Calculated properties

We ran optB88-vdW on tetragonal CsCaP (No. 129) (biaxial ε∥ = -1%, (001) plane) and found that its calculated smallest direct gap is 1.958 eV. We ran HSE06 on orthorhombic Sr2Li2AsPO8 (No. 38) and found that its calculated smallest direct gap is 5.637 eV. We ran LDA on tetragonal GeSi7 (No. 121) (biaxial ε∥ = +1%, (001) plane) and found that its calculated smallest direct gap is 0.404 eV. When Al2NP (Pmc21) (-4.5% uniaxial strain along [010], other dimensions held) is calculated with mTASK, the calculated smallest direct gap is 2.180 eV.